We ran rev-vdW-DF2 on TiF4 adsorbed on Al-terminated γ-TiAl(110) precovered with 17.5 Al per nm² (A = 1.37 nm²) and found that its shortest bond from adsorbate Ti to surface Al is 2.64 Å, its shortest bond from adsorbate F to surface Al is 1.84 Å and its Ti-F bond length within the adsorbate is 2.01 Å.